{"formula": "Ca₇Mo₄O₁₉", "sg": "C2/m, #12", "xc": "a calculation of effective masses (r2SCAN on HSE06's structure, without spin-orbit coupling)", "energy separation between the CBM and the opposite-spin conduction band edge [eV]": 0.00, "energy separation to the next conduction band at the CBM [eV]": 0.12, "minimum VB1–VB2 splitting over states near the VBM [eV]": 0.01, "hole effective mass in the lightest direction [m₀]": 3.50, "hole effective mass in the heaviest direction [m₀]": 13.42, "depth of the highest opposite-spin valence state below the valence band maximum [eV]": 0.00}
{"formula": "C (carbon)", "sg": "Fd3̄m, #227", "xc": "a calculation of effective masses (r2SCAN on HSE06's structure, without spin-orbit coupling)", "energy separation between the CBM and the opposite-spin conduction band edge [eV]": 0.00, "energy separation to the next conduction band at the CBM [eV]": 3.05, "minimum VB1–VB2 splitting over states near the VBM [eV]": 0.00, "hole effective mass in the lightest direction [m₀]": 0.42, "hole effective mass in the heaviest direction [m₀]": 0.42, "depth of the highest opposite-spin valence state below the valence band maximum [eV]": 0.00, "expt.": "hole mass 1.1 m_e (diamond, 300 K)"}
{"formula": "Mg₂N₃V", "sg": "Cmc2₁, #36", "xc": "a calculation of effective masses (r2SCAN on HSE06's structure, without spin-orbit coupling)", "energy separation between the CBM and the opposite-spin conduction band edge [eV]": 0.00, "energy separation to the next conduction band at the CBM [eV]": 0.16, "minimum VB1–VB2 splitting over states near the VBM [eV]": 0.00, "hole effective mass in the lightest direction [m₀]": 0.80, "hole effective mass in the heaviest direction [m₀]": 4.31, "depth of the highest opposite-spin valence state below the valence band maximum [eV]": 0.00}
{"formula": "GaS (gallium monosulfide)", "sg": "R3̄m, #166", "xc": "a calculation of effective masses (r2SCAN on HSE06+D3's structure, without spin-orbit coupling)", "energy separation between the CBM and the opposite-spin conduction band edge [eV]": 0.00, "energy separation to the next conduction band at the CBM [eV]": 0.98, "minimum VB1–VB2 splitting over states near the VBM [eV]": 1.62, "hole effective mass in the lightest direction [m₀]": 0.19, "hole effective mass in the heaviest direction [m₀]": 1.92, "depth of the highest opposite-spin valence state below the valence band maximum [eV]": 0.00}
{"formula": "ordered Ga₀.₅Al₀.₅I₂", "sg": "Pnna, #52", "xc": "a calculation of effective masses (r2SCAN on HSE06's structure, without spin-orbit coupling)", "energy separation between the CBM and the opposite-spin conduction band edge [eV]": 0.00, "energy separation to the next conduction band at the CBM [eV]": 0.09, "minimum VB1–VB2 splitting over states near the VBM [eV]": 0.00, "hole effective mass in the lightest direction [m₀]": 3.68, "hole effective mass in the heaviest direction [m₀]": 10.82, "depth of the highest opposite-spin valence state below the valence band maximum [eV]": 0.00}
{"formula": "AlSiCN", "sg": "Pmn21", "xc": "a calculation of effective masses (r2SCAN on HSE06's structure, without spin-orbit coupling)", "energy separation between the CBM and the opposite-spin conduction band edge [eV]": 0.00, "energy separation to the next conduction band at the CBM [eV]": 0.03, "minimum VB1–VB2 splitting over states near the VBM [eV]": 0.12, "hole effective mass in the lightest direction [m₀]": 0.29, "hole effective mass in the heaviest direction [m₀]": 4.63, "depth of the highest opposite-spin valence state below the valence band maximum [eV]": 0.00}
{"formula": "BeO₄Zn₃", "sg": "I4̄2m, #121", "xc": "a calculation of effective masses (r2SCAN on HSE06's structure, without spin-orbit coupling)", "energy separation between the CBM and the opposite-spin conduction band edge [eV]": 0.00, "energy separation to the next conduction band at the CBM [eV]": 4.00, "minimum VB1–VB2 splitting over states near the VBM [eV]": 0.00, "hole effective mass in the lightest direction [m₀]": 1.62, "hole effective mass in the heaviest direction [m₀]": 1.75, "depth of the highest opposite-spin valence state below the valence band maximum [eV]": 0.00}
{"formula": "AlNbO₄ (aluminium niobate)", "sg": "Cmmm, #65", "xc": "a calculation of effective masses (r2SCAN on HSE06's structure, without spin-orbit coupling)", "energy separation between the CBM and the opposite-spin conduction band edge [eV]": 0.00, "energy separation to the next conduction band at the CBM [eV]": 1.82, "minimum VB1–VB2 splitting over states near the VBM [eV]": 0.45, "hole effective mass in the lightest direction [m₀]": 1.62, "hole effective mass in the heaviest direction [m₀]": 1.75, "depth of the highest opposite-spin valence state below the valence band maximum [eV]": 0.00}
{"formula": "CdLu₂S₄", "sg": "Fd3̄m, #227", "xc": "a calculation of effective masses (r2SCAN on HSE06's structure, without spin-orbit coupling)", "energy separation between the CBM and the opposite-spin conduction band edge [eV]": 0.00, "energy separation to the next conduction band at the CBM [eV]": 1.23, "minimum VB1–VB2 splitting over states near the VBM [eV]": 0.00, "hole effective mass in the lightest direction [m₀]": 0.98, "hole effective mass in the heaviest direction [m₀]": 0.98, "depth of the highest opposite-spin valence state below the valence band maximum [eV]": 0.00}
{"formula": "Zr₃N₄ (trizirconium tetranitride)", "sg": "Pnma, #62", "xc": "a calculation of effective masses (r2SCAN on HSE06's structure, without spin-orbit coupling)", "energy separation between the CBM and the opposite-spin conduction band edge [eV]": 0.00, "energy separation to the next conduction band at the CBM [eV]": 0.11, "minimum VB1–VB2 splitting over states near the VBM [eV]": 0.16, "hole effective mass in the lightest direction [m₀]": 0.63, "hole effective mass in the heaviest direction [m₀]": 2.10, "depth of the highest opposite-spin valence state below the valence band maximum [eV]": 0.00}
{"formula": "ordered CdSe₀.₈₇₅S₀.₁₂₅", "sg": "F4̄3m, #216", "xc": "a calculation of effective masses (r2SCAN on HSE06's structure, without spin-orbit coupling)", "energy separation between the CBM and the opposite-spin conduction band edge [eV]": 0.00, "energy separation to the next conduction band at the CBM [eV]": 1.74, "minimum VB1–VB2 splitting over states near the VBM [eV]": 0.00, "hole effective mass in the lightest direction [m₀]": 0.79, "hole effective mass in the heaviest direction [m₀]": 0.79, "depth of the highest opposite-spin valence state below the valence band maximum [eV]": 0.00}
{"formula": "ordered CdTe₀.₈₇₅S₀.₁₂₅", "sg": "F4̄3m, #216", "xc": "a calculation of effective masses (r2SCAN on HSE06's structure, without spin-orbit coupling)", "energy separation between the CBM and the opposite-spin conduction band edge [eV]": 0.00, "energy separation to the next conduction band at the CBM [eV]": 1.18, "minimum VB1–VB2 splitting over states near the VBM [eV]": 0.00, "hole effective mass in the lightest direction [m₀]": 0.64, "hole effective mass in the heaviest direction [m₀]": 0.64, "depth of the highest opposite-spin valence state below the valence band maximum [eV]": 0.00}
{"formula": "MoO₆Sr₃", "sg": "P2₁/c, #14", "xc": "a calculation of effective masses (r2SCAN on HSE06's structure, without spin-orbit coupling)", "energy separation between the CBM and the opposite-spin conduction band edge [eV]": 0.00, "energy separation to the next conduction band at the CBM [eV]": 0.24, "minimum VB1–VB2 splitting over states near the VBM [eV]": 0.00, "hole effective mass in the lightest direction [m₀]": 4.30, "hole effective mass in the heaviest direction [m₀]": 9.28, "depth of the highest opposite-spin valence state below the valence band maximum [eV]": 0.00}
{"formula": "ordered ZnTe₀.₂₅S₀.₇₅", "sg": "R3m, #160", "xc": "a calculation of effective masses (r2SCAN on HSE06's structure, without spin-orbit coupling)", "energy separation between the CBM and the opposite-spin conduction band edge [eV]": 0.00, "energy separation to the next conduction band at the CBM [eV]": 1.00, "minimum VB1–VB2 splitting over states near the VBM [eV]": 0.00, "hole effective mass in the lightest direction [m₀]": 0.41, "depth of the highest opposite-spin valence state below the valence band maximum [eV]": 0.00, "energy separation between the highest and second-highest valence bands at the VBM k-point [eV]": 0.00}
{"formula": "Cl (elemental chlorine)", "sg": "Cmce, #64", "xc": "a calculation of effective masses (r2SCAN on HSE06's structure, without spin-orbit coupling)", "energy separation between the CBM and the opposite-spin conduction band edge [eV]": 0.00, "energy separation to the next conduction band at the CBM [eV]": 0.61, "minimum VB1–VB2 splitting over states near the VBM [eV]": 0.00, "hole effective mass in the lightest direction [m₀]": 3.15, "hole effective mass in the heaviest direction [m₀]": 46.92, "depth of the highest opposite-spin valence state below the valence band maximum [eV]": 0.00}
{"formula": "wurtzite lithium chloride", "xc": "a calculation of effective masses (r2SCAN on HSE06's structure, without spin-orbit coupling)", "energy separation between the CBM and the opposite-spin conduction band edge [eV]": 0.00, "energy separation to the next conduction band at the CBM [eV]": 2.30, "minimum VB1–VB2 splitting over states near the VBM [eV]": 0.00, "hole effective mass in the lightest direction [m₀]": 1.17, "hole effective mass in the heaviest direction [m₀]": 4.41, "depth of the highest opposite-spin valence state below the valence band maximum [eV]": 0.00}